First-principles data

r2SCAN+rVV10 predicts that ordered Cs₁.₅K₀.₅TeO₃ (P3̄m1) has an electron effective mass for density of states calculations of 2.52 m_e, a DOS effective mass m_d* for holes of 13.74 m_e, a smallest vertical gap to the next band up among states near the conduction band edge of 0.00 eV, a m*_e along the lightest axis of 1.11 m_e, a maximum directional electron effective mass of 4.22 m_e and an abs(E_c↑ − E_c↓) of 0.00 eV.

r2SCAN+rVV10 gives CsPrTe2 (R-3m) an electron effective mass for density of states calculations of 1.23 m_e, a DOS effective mass m_d* for holes of 1.13 m_e, a smallest vertical gap to the next band up among states near the conduction band edge of 1.97 eV, a m*_e along the lightest axis of 0.42 m_e, a maximum directional electron effective mass of 0.66 m_e and an abs(E_c↑ − E_c↓) of 0.00 eV.

DFT (r2SCAN) predicts that K₂Pb₂O₃ (I2₁3) has an electron effective mass for density of states calculations of 1.92 m_e, a DOS effective mass m_d* for holes of 0.32 m_e, a r²SCAN mean hole effective mass m_h* of 0.34 m_e, a smallest vertical gap to the next band up among states near the conduction band edge of 0.03 eV, a m*_e along the lightest axis of 0.48 m_e and a maximum directional electron effective mass of 0.48 m_e.

r2SCAN+rVV10 predicts that CaMg₂Mn₂(CN₂)₅ (P1̄) has an electron effective mass for density of states calculations of 3.47 m_e, a DOS effective mass m_d* for holes of 5.85 m_e, a smallest vertical gap to the next band up among states near the conduction band edge of 0.21 eV, a m*_e along the lightest axis of 1.10 m_e, an abs(E_c↑ − E_c↓) of 0.00 eV and a CB to CB+1 separation ΔE at the CBM k-point of 0.36 eV.

DFT (r2SCAN) gives MgZn2Be3S6 (Pc) an electron effective mass for density of states calculations of 0.74 m_e, a DOS effective mass m_d* for holes of 1.42 m_e, a smallest vertical gap to the next band up among states near the conduction band edge of 0.23 eV, a m*_e along the lightest axis of 0.28 m_e, a maximum directional electron effective mass of 1.41 m_e and an abs(E_c↑ − E_c↓) of 0.00 eV.

DFT (r2SCAN) predicts that Y₂AuAlO₅ (P6̄m2) has an electron effective mass for density of states calculations of 0.51 m_e, a DOS effective mass m_d* for holes of 7.79 m_e, a smallest vertical gap to the next band up among states near the conduction band edge of 1.03 eV, a m*_e along the lightest axis of 0.50 m_e, a maximum directional electron effective mass of 0.54 m_e and an abs(E_c↑ − E_c↓) of 0.00 eV.

r2SCAN+rVV10, without spin-orbit coupling, at 300 K predicts that As₂S₉ (R32) has an electron effective mass for density of states calculations of 4.02 m_e and a DOS effective mass m_d* for holes of 9.35 m_e.

r2SCAN+rVV10 gives Cs4AuI3 (P4/mmm) an electron effective mass for density of states calculations of 1.30 m_e, a DOS effective mass m_d* for holes of 1.63 m_e, a smallest vertical gap to the next band up among states near the conduction band edge of 0.78 eV, a m*_e along the lightest axis of 0.30 m_e, a maximum directional electron effective mass of 1.73 m_e and an abs(E_c↑ − E_c↓) of 0.00 eV.